Calculated properties

Crystal, Space group, Case, experiment, Functional, Remark, Result
tetragonal UNi2B2C (101), "I4/mmm, No. 139", "terminated by a half layer of U, with Ni beneath", -, r²SCAN, -, μ_loc (topmost U atoms) 2.11 μ_B
BiSbTe3, P2/m, "Te migration by the interstitial mechanism, path: the easiest", -, HSE06 on a learned potential's paths, -, diffusion energy barrier 0.27 eV
NiZn4, I4/m, "(101) surface, ending in Zn over Zn and Ni", -, r²SCAN, -, vacuum work function 4.27 eV
monoclinic Ta2NbSe2S4, "Cm, No. 8", -, -, r2SCAN+rVV10, -, layer exfoliation energy 21.5 meV Å⁻²; E_exf 71 meV/atom; exfoliation energy relative to a lower-energy bulk stacking 22.1 meV Å⁻²
cubic Dy2O3, -, zinc interstitial, -, r2SCAN with HSE06 band edges, 4f levels left out, (+2/0) charge transition level above the VBM 4.20 eV; (+2/0) charge transition level below the CBM 1.28 eV; (0/-1) charge transition level above the VBM 4.85 eV; (0/-1) charge transition level below the CBM 0.63 eV; (-1/-2) charge transition level above the VBM 5.26 eV; (-1/-2) charge transition level below the CBM 0.22 eV
monoclinic Cs2RbGe2Br7, "C2/m, No. 12", self-trapped hole (STH), -, r2SCAN+rVV10, no self-trapped carrier was found, trapping energy 0.00 eV
rhombohedral BiAlO3, "R-3, No. 148", -, "BiAlO3 (perovskite, R3c): density 8.201 g/cm³ (from unit-cell volume)", r2SCAN+rVV10, -, convex hull distance ΔE_hull 64 meV/atom; E_coh per atom 5.28 eV/atom; theoretical density 6.70 g/cm^3; formation enthalpy with spin-orbit coupling -2.237 eV/atom
orthorhombic CaPdIn (001), "Pnma, No. 62", "In-terminated, with Pd beneath", -, r²SCAN, -, direction-averaged surface stress (tensile positive) 0.5 N/m
monoclinic Y3ONS2, "C2/m, No. 12", vacant oxygen site, -, DD-RSH-CAM, further charges may be stable, (+2/+1) charge transition level above the VBM 2.37 eV; (+2/+1) charge transition level below the CBM 1.44 eV; (+1/0) charge transition level above the VBM 3.14 eV; (+1/0) charge transition level below the CBM 0.66 eV
yttrium gallium garnet (Y3Ga5O12), -, "antisite yttrium on the gallium sublattice, Wyck. 16a, frac. coords. 0 0 0, most defect-favoring growth limit", -, r2SCAN with HSE06 band edges, -, defect formation energy of the +1 charge state for EF at the valence band edge -0.21 eV; defect formation energy of the 0 charge state for EF at the valence band edge 0.59 eV
tetragonal CaFeC, "P4/nmm, No. 129", -, -, r2SCAN+rVV10, -, calculated Eg (1L) 0.00 eV
SrZnPF, P4/nmm, Fe on Zn's site, -, r2SCAN with HSE06 band edges, -, "ZPL of the conduction-band-to-defect transition (initial charge state +1) 0.95 eV; lattice relaxation energy for electron capture by the +1 charge state 0.28 eV; mean energy of the phonons coupled to electron capture by a center of charge +1 29 meV; S (Huang–Rhys, lower bound) for e⁻ capture at q = +1 9.7; classical electron capture barrier ΔEb (initial charge +1) 0.40 eV; PL band maximum ħω_max for radiative capture of a CBM electron in charge state +1 0.67 eV"
orthorhombic Bi3GaS6, "Cmc21, No. 36", "promethium replacing bismuth, crystallographic site 8b, atomic coordinates (0.19, 0.4, 0.07)", -, r2SCAN+rVV10 with HSE06 band edges, "further charges may be stable; Its formation energy is below zero at every Fermi level, so either the crystal takes up this defect in bulk, or a competing phase that would limit it isn't listed", number of unpaired non-4f electrons (q = +3) 1; number of unpaired non-4f electrons (q = +2) 0.00; number of unpaired non-4f electrons (q = 0) 0.00
cuprite Cu2O, -, "diffusion of interstitial nitrogen, q = +1, unpaired electrons: 2", -, RPA+ on HSE06's orbitals, "In earlier runs, with structures that HSE06 relaxed itself, its barrier was 1.04 eV, so r2SCAN's may not suit this or the later methods; The program warned of lost_moment; this method missed its lab check", migration energy barrier for 3D percolation 0.88 eV
Hg2CdS3, Cc, "(13-3) surface, ending in Hg2CdS3 over Hg2CdS3, from the bulk band edges", -, HSE, -, electron affinity (EA) 5.36 eV
valentinite (Sb2O3), -, tin replacing antimony, -, r2SCAN with HSE06 band edges, -, (0/-1) charge transition level above the VBM 1.00 eV; (0/-1) charge transition level below the CBM 2.20 eV
orthorhombic Pd2Al (001), "Pnma, No. 62", "Pd-terminated, with Al beneath", -, r²SCAN, -, direction-averaged surface stress (tensile positive) 1.8 N/m
SrRuO4, I41/a, "(101) surface, ending in Sr over O", -, r²SCAN, -, position of filled surface states above the valence band edge 0.13 eV; direction-averaged surface stress (tensile positive) 0.2 N/m
spinel ZnSc2S4, -, "antisite scandium on the zinc sublattice, at the chemical potential limit most favorable to the defect", -, r2SCAN with HSE06 band edges, -, defect formation energy of the +1 charge state for EF at the valence band edge -1.19 eV; defect formation energy of the 0 charge state for EF at the valence band edge 0.37 eV
Ba2SnTe2S2, P21/m, "(100) surface, ending in Te over Te and Sn", -, r2SCAN+rVV10, -, out-of-plane displacement of outer tellurium atoms (positive away from the slab centre) 0.03 Å
tetragonal SrMnSbF (100), "P4/nmm, No. 129", "SrMnSbF-terminated, with SrMnSbF beneath", -, r²SCAN, -, out-of-plane displacement of outer strontium atoms (positive away from the slab centre) -0.27 Å; out-of-plane displacement of outer manganese atoms (positive away from the slab centre) -0.19 Å; out-of-plane displacement of outer antimony atoms (positive away from the slab centre) 0.14 Å; out-of-plane displacement of outer fluorine atoms (positive away from the slab centre) -0.21 Å
trigonal Pb2(BO3)Br, "P321, No. 150", selenium replacing bromine, -, r2SCAN with HSE06 band edges, -, ZPL of the conduction-band-to-defect transition (initial charge state 0) 2.95 eV; lattice relaxation energy for electron capture by the 0 charge state 0.68 eV; mean energy of the phonons coupled to electron capture by a center of charge 0 44 meV; classical electron capture barrier ΔEb (initial charge 0) 1.88 eV; PL band maximum ħω_max for radiative capture of a CBM electron in charge state 0 2.26 eV; full width at half maximum of the emission band at 300 K for electron capture at charge 0 0.49 eV
zinc-blende BeSe, -, vanadium replacing beryllium, -, HSE, -, (+1/0) charge transition level above the VBM 1.49 eV; (+1/0) charge transition level below the CBM 2.00 eV; (0/-1) charge transition level above the VBM 3.45 eV; (0/-1) charge transition level below the CBM 0.04 eV
rhombohedral CaMgSe2, "R-3m, No. 166", "vacant magnesium site, at the chemical potential limit most favorable to the defect", -, r2SCAN with HSE06 band edges, -, E_form (EF at midgap) 0.01 eV